revPBE+D3(BJ) predicts that hexagonal gallium nitride (+2% biaxial strain parallel to (0001)) has a lowest zone-centre optic mode frequency (negative when imaginary) of 181.0 cm-1.
PBEsol predicts that cubic Ag3NbS4 in P-43m, cubic has a lowest zone-centre optic mode frequency (negative when imaginary) of 50.18 cm-1.
PBEsol predicts that Li2NaBi in Fm-3m has a lowest zone-centre optic mode frequency (negative when imaginary) of 130.5 cm-1.
PET-OMat-S+D3(BJ) (machine-learned potential) predicts that tetragonal HgZnTe2 in P-4m2, tetragonal (-2.25% axial strain along [110] at fixed cross-section) has a lowest zone-centre optic mode frequency (negative when imaginary) of 24.53 cm-1.
PET-OMAD-S (machine-learned potential) predicts that tetragonal TeMoO6 in P4mm, tetragonal has a lowest zone-centre optic mode frequency (negative when imaginary) of -158.2 cm-1.
CHGNet 0.3.0 (machine-learned potential) predicts that tetragonal LiBi in P4/mmm, tetragonal (pressure: 1 GPa) has a lowest zone-centre optic mode frequency (negative when imaginary) of 79.45 cm-1.
PBEsol predicts that cubic cesium hexafluoroaluminate (+2% strain applied along the [111] axis) has a lowest zone-centre optic mode frequency (negative when imaginary) of -46.70 cm-1, an average ε_∞ of 2.330, a directionally averaged long-wavelength refractive index of 1.526 and an optical birefringence (extraordinary minus ordinary) of -0.004.
MACE-MPA-0 (machine-learned potential) predicts that rhombohedral Ca2LaIrO6 in R-3, rhombohedral has a lowest zone-centre optic mode frequency (negative when imaginary) of 120.3 cm-1.
PBEsol predicts that trigonal Hg6SeS2Te3 in P31m, trigonal has a lowest zone-centre optic mode frequency (negative when imaginary) of 16.50 cm-1.
PBEsol gives tetragonal InGa2N3 in I-4m2, tetragonal (-1% biaxial strain parallel to (001)) a lowest zone-centre optic mode frequency (negative when imaginary) of 119.1 cm-1.
PBE gives fluorite-type CoSi2 in Fm-3m a lowest zone-centre optic mode frequency (negative when imaginary) of 331.1 cm-1.
PBE predicts that CaCd2As2 in P-3m1 (-1% biaxial strain in the (0001) plane) has a lowest zone-centre optic mode frequency (negative when imaginary) of 64.30 cm-1.
PET-OMat-S+D3(BJ) (machine-learned potential) gives rhombohedral lanthanum aluminate (+3% (0001) biaxial strain, out-of-plane dimension fixed) a lowest zone-centre optic mode frequency (negative when imaginary) of -25.54 cm-1.
PET-MAD-S 1.6 (machine-learned potential) predicts that rhombohedral GaInAsBi in R3m, rhombohedral has a lowest zone-centre optic mode frequency (negative when imaginary) of 41.76 cm-1.
PBEsol gives InNa2AgO2 in I4mm a lowest zone-centre optic mode frequency (negative when imaginary) of 36.74 cm-1.
MACE-MPA-0 (machine-learned potential) gives tetragonal W2GeSi3 in I41md, tetragonal a lowest zone-centre optic mode frequency (negative when imaginary) of 111.4 cm-1.